Simulation summary

At the rev-vdW-DF2 level, atomic I adsorbed on Al-terminated Al3Ta(110) precovered with 6.5 I per nm² (periodic surface cell of 1.4 square nanometres) (remark: the layer rearranges into a higher form than its reference, and a lower one may exist; an adsorbed state may be short-lived; the layer has a lower arrangement that the search missed) shows a shortest bond from adsorbate I to surface Al of 2.77 Å and a shortest bond from adsorbate I to surface Ta of 3.15 Å.